{"compound": "enol tautomer of acetylacetone on pristine RuO2(110)", "system": "molecular adsorption, coverage 0.85 nm⁻²", "method": "rev-vdW-DF2", "remark": "the same calculation in r2SCAN+rVV10 missed its lab check; at best metastable, as a reacted form is lower in r2SCAN+rVV10", "adsorption energy (negative if bound) [eV]": -1.73}
{"compound": "AlH2Cl/IrAl(110) with mixed Al/Ir termination", "method": "rev-vdW-DF2", "remark": "this method missed its lab check; a bond is so stretched that an adsorbate may be little more than its pieces", "adsorption energy (negative if bound) [eV]": -3.61, "formation energy (against Al(s), HCl(g) and H2(g)) [eV]": -3.79}
{"compound": "HNMe2 adsorbed on chlorinated monoclinic HfO2(-111), with 2.3 terminal Cl and 6.9 bridging Cl per nm²", "system": "coverage 0.76 per nm², intact", "method": "RPBE-D3//r²SCAN+rVV10", "remark": "not checked against measurements", "adsorption energy (negative if bound) [eV]": -0.50}
{"compound": "Ti(OiPr)4 adsorbed on β-Si3N4(0001) with 6.0 NH2 and 6.0 NH per nm²", "system": "coverage 0.67 per nm², intact", "method": "HSE06-D3//r²SCAN+rVV10", "remark": "not checked against measurements", "adsorption energy (negative if bound) [eV]": -1.13}
{"compound": "ZnEt2 adsorbed on AlN(0001), with NH2 on three in four of the top Al atoms and NH3 on the rest", "system": "coverage 1.00 per nm², intact", "method": "r²SCAN+rVV10", "remark": "not checked against measurements; the slab has an unscreened polarization field", "adsorption energy (negative if bound) [eV]": -0.59}
{"compound": "Fe(acac)3 adsorbed on α-cristobalite SiO2(101) with 4.9 single silanols per nm²", "system": "molecular adsorption, coverage 0.61 nm⁻²", "method": "ωB97M-V//r²SCAN+rVV10", "remark": "the same calculation in r2SCAN+rVV10 missed its lab check", "adsorption energy (negative if bound) [eV]": -1.52}
{"compound": "SiCl2 adsorbed on hydroxylated α-Al2O3(0001), with 15.3 bridging OH per nm²", "system": "coverage 0.73 per nm², intact", "method": "HSE06-D3//r²SCAN+rVV10", "remark": "not checked against measurements", "adsorption energy (negative if bound) [eV]": -1.84}
{"compound": "Si2H6 adsorbed on Mo(110) already carrying 8.0 O adatoms per square nanometre", "system": "1.12 nm² surface supercell", "method": "r²SCAN+rVV10//rev-vdW-DF2", "remark": "the same calculation in rev-vdW-DF2 missed its lab check on clean surfaces; the layer rearranges into a higher form than its reference, and a lower one may exist; an adsorbate has partly split; an adsorbed state may be short-lived; it may split as it lands", "adsorption energy (negative if bound) [eV]": -2.66}
{"compound": "TaF5 adsorbed on H-terminated Si(100)-(2×1) with one H per dimer atom", "system": "molecular adsorption, coverage 0.85 nm⁻²", "method": "HSE06-D3//r²SCAN+rVV10", "remark": "not checked against measurements; counts from the monomer, though the vapour can be largely dimers", "adsorption energy (negative if bound) [eV]": -0.64}
{"compound": "AlCl3 adsorbed on fluorinated hexagonal La2O3(0001), with 15.0 F per nm²", "system": "coverage 0.83 per nm², intact", "method": "RPBE-D3//r²SCAN+rVV10", "remark": "not checked against measurements; one of several forms of this termination; counts from the monomer, though the vapour can be largely dimers; the surface is metastable, as it has a lower form; a bond of the surface opens", "adsorption energy (negative if bound) [eV]": -1.87}
{"compound": "atomic S adsorbed on TiN(111), with a full layer of NH in the places of the next N", "system": "coverage 1.08 per nm²", "method": "r²SCAN+rVV10", "remark": "not checked against measurements; an idealized termination; a bond of the surface opens", "adsorption energy (negative if bound) [eV]": -3.20}
{"compound": "CO on θ-TaN(0001) with a full NH layer in place of the next N layer", "system": "molecular adsorption, coverage 1.12 nm⁻²", "method": "r²SCAN+rVV10", "remark": "not checked against measurements; an idealized termination; a bond of the surface opens", "adsorption energy (negative if bound) [eV]": -0.97}
{"compound": "RuO4 adsorbed on Ru(0001) already carrying 11.8 Si adatoms per square nanometre", "system": "1.02 nm² surface supercell", "method": "rev-vdW-DF2", "remark": "this method missed its lab check on clean surfaces; it may split as it lands; the layer has a lower arrangement that the search missed", "adsorption energy (negative if bound) [eV]": -8.64}
{"compound": "SiCl4/Ni(100), clean surface", "system": "molecular adsorption, coverage 1.04 nm⁻²", "method": "rev-vdW-DF2", "remark": "the same calculation in r2SCAN+rVV10 missed its lab check; at best metastable, as a reacted form is lower in r2SCAN+rVV10", "adsorption energy (negative if bound) [eV]": -0.51}
{"compound": "PF3/RhAl(110) with mixed Al/Rh termination", "method": "RPBE//rev-vdW-DF2", "remark": "the same calculation in rev-vdW-DF2 missed its lab check", "adsorption energy (negative if bound) [eV]": -1.19, "formation energy (against HF(g), PH3(g) and H2(g)) [eV]": -2.21}
{"compound": "ClF3 adsorbed on chlorinated rutile TiO2(110), with 2.6 terminal Cl and 2.6 bridging Cl per nm²", "system": "coverage 0.87 per nm², intact", "method": "HSE06-D3//r²SCAN+rVV10", "remark": "not checked against measurements; depends on the slab's thickness; at best metastable, as a reacted form is lower in r2SCAN+rVV10", "adsorption energy (negative if bound) [eV]": -0.93}
{"compound": "NH3 on pristine rutile-type GeO2(110)", "system": "molecular adsorption, coverage 0.93 nm⁻²", "method": "RPBE-D3//r²SCAN+rVV10", "remark": "depends on the slab's thickness", "adsorption energy (negative if bound) [eV]": -1.59}
{"compound": "O2 coadsorbed with EtCp on Rh(111) (EtCp preadsorbed at 1.9 nm⁻²)", "system": "1.57 nm² surface supercell", "method": "RPBE//rev-vdW-DF2", "remark": "the same calculation in rev-vdW-DF2 missed its lab check on clean surfaces", "adsorption energy (negative if bound) [eV]": -1.03}
{"compound": "AlMe3 adsorbed on GaN(0001), with OH on three in four of the top Ga atoms and H2O on the rest", "system": "molecular adsorption, coverage 0.95 nm⁻²", "method": "RPA+rSE@PBEsol//r²SCAN+rVV10", "remark": "not checked against measurements; the slab has an unscreened polarization field; counts from the monomer, though the vapour can be largely dimers; the surface is metastable, as it has a lower form; at best metastable, as a reacted form is lower in r2SCAN+rVV10", "adsorption energy (negative if bound) [eV]": -1.19}
{"compound": "EtCpH adsorbed on Ru/Si-terminated CsCl-type RuSi(110)", "system": "EtCpH: 1-ethylcyclopentadiene", "method": "r²SCAN+rVV10//rev-vdW-DF2", "remark": "the same calculation in rev-vdW-DF2 missed its lab check", "adsorption energy (negative if bound) [eV]": -1.57, "formation energy (against CH4(g) and H2(g)) [eV]": 6.45}
{"compound": "Ti(OiPr)4 adsorbed on bare rutile SnO2(110)", "system": "molecular adsorption, coverage 0.58 nm⁻²", "method": "HSE06-D3//r²SCAN+rVV10", "remark": "not checked against measurements; depends on the slab's thickness", "adsorption energy (negative if bound) [eV]": -3.40}
{"compound": "O2 on clean C54-TiSi2(001)", "system": "molecular adsorption, coverage 0.64 nm⁻²", "method": "r²SCAN+rVV10", "remark": "not checked against measurements; the thin slab distorts; the surface is metastable, as it has a lower form; at best metastable, as a reacted form is lower in r2SCAN+rVV10", "adsorption energy (negative if bound) [eV]": -3.55}
{"compound": "CH3I/CoSi2(110) with mixed Co/Si termination", "method": "RPBE//rev-vdW-DF2", "remark": "the same calculation in rev-vdW-DF2 missed its lab check", "adsorption energy (negative if bound) [eV]": -0.23, "formation energy (against CH4(g), HI(g) and H2(g)) [eV]": 0.50}
{"compound": "SiCl3CH2CHCH2 adspecies on the Si-terminated (011) surface of IrSi (cell axes b < a < c)", "method": "rev-vdW-DF2", "remark": "this method missed its lab check", "adsorption energy (negative if bound) [eV]": -1.31, "formation energy (against CH4(g), SiH4(g), HCl(g) and H2(g)) [eV]": -0.88}